{"compound": "Mo1 Nb1 S4", "system": "two-dimensional crystal", "method": "DFT (PBE)", "remark": "doubtful", "density of states within about 0.4 eV of the Fermi level [states/eV per atom]": 0.459}
{"compound": "TiTaC2", "space_group": "Pmmn", "system": "Hf substituting for Ti, 1 in 8", "method": "r2SCAN+SOC", "density of states within about 0.4 eV of the Fermi level [states/eV per atom]": 0.283}
{"compound": "FeSi-type PtAl", "system": "neutral point defect H_{i}, supercell of 32 atoms", "method": "DFT (PBE)", "density of states within about 0.4 eV of the Fermi level [states/eV per atom]": 0.118}
{"compound": "Ca1 Cu1 Zn4", "space_group": "Cmmm, No. 65", "method": "DFT-LDA", "density of states within about 0.4 eV of the Fermi level [states/eV per atom]": 0.374}
{"compound": "ZrTiNbN3", "space_group": "Imm2", "system": "neutral Zr-on-Nb antisite, 30-atom cell", "method": "r2SCAN meta-GGA", "density of states within about 0.4 eV of the Fermi level [states/eV per atom]": 0.376}
{"compound": "lautite (CuAsS)", "space_group": "Pnma", "method": "TPSS", "density of states within about 0.4 eV of the Fermi level [states/eV per atom]": 0.089}
{"compound": "ScNbC2", "space_group": "R-3m", "system": "neutral Sc vacancy, under +1% of biaxial strain in the (0001) plane ({111} on the underlying cubic axes), 28-atom cell", "method": "DFT (PBEsol)", "density of states within about 0.4 eV of the Fermi level [states/eV per atom]": 0.323}
{"compound": "Nb2Cr2CN", "space_group": "P4mm", "method": "r2SCAN meta-GGA", "density of states within about 0.4 eV of the Fermi level [states/eV per atom]": 0.422}
{"compound": "Ni3 Pt1 Si4 Ti4", "space_group": "Pm, No. 6", "system": "neutral point defect V_{Si} (site 1 of 4), supercell of 24 atoms", "method": "DFT-LDA", "density of states within about 0.4 eV of the Fermi level [states/eV per atom]": 0.708}
{"compound": "HfZrTiN3", "space_group": "Imm2", "system": "neutral Zr-on-Hf antisite, 30-atom cell", "method": "DFT (PBE)", "density of states within about 0.4 eV of the Fermi level [states/eV per atom]": 0.384}
{"compound": "β-AuSe", "system": "neutral point defect Se_{Au} (4-fold site), supercell of 36 atoms", "method": "r2SCAN+D3(BJ)", "density of states within about 0.4 eV of the Fermi level [states/eV per atom]": 0.201}
{"compound": "C3 Ge1 Si3 Sn1", "space_group": "P3m1, No. 156", "system": "neutral point defect Si_{Sn}, supercell of 32 atoms", "method": "r2SCAN meta-GGA", "density of states within about 0.4 eV of the Fermi level [states/eV per atom]": 0.122}
{"compound": "Mo1 S2 Se2 Ta1", "space_group": "P3m1, No. 156", "system": "point defect Te_{Se} (next to 3 Mo), 1 of 8 replaced", "method": "DFT-LDA", "remark": "doubtful", "density of states within about 0.4 eV of the Fermi level [states/eV per atom]": 0.369}
{"compound": "CsMn2P2", "space_group": "I4/mmm", "system": "neutral Mn vacancy, 25-atom cell", "method": "vdW-DF", "density of states within about 0.4 eV of the Fermi level [states/eV per atom]": 0.614, "spin polarisation near the Fermi level [%]": -46.50, "net spin moment of the cell [μB]": 15.77, "largest spin moment on one atom [μB]": 1.918}
{"compound": "Ac1 Ba3", "space_group": "P6_3/mmc, No. 194", "system": "neutral point defect V_{Ac}, supercell of 24 atoms", "method": "r2SCAN meta-GGA", "density of states within about 0.4 eV of the Fermi level [states/eV per atom]": 1.743}
{"compound": "Co8 Nb1 Ta2 Ti1", "space_group": "P3m1, No. 156", "method": "LDA (VWN)", "density of states within about 0.4 eV of the Fermi level [states/eV per atom]": 1.425, "spin polarisation near the Fermi level [%]": -4.21, "largest spin moment on one atom [μB]": 0.328}